| Compound | Space group | Method | Result |
|---|---|---|---|
| TlCa7Ag16Se16 | P-3m1 | r²SCANh | volume 23 Å³ per atom |
| Co3Al2B2 (061) | Cmmm | r²SCAN+rVV10 | surface energy 2.0 J/m² |
| Ag2HgGeTeS3 | Cm | HSE06 | calculated band gap 0.8 eV |
| BaZrN2 | P4/nmm | r2SCAN | density 5.83 g/cm³; energy above competing phases -136 meV/atom; cohesive energy 5.86 eV/atom |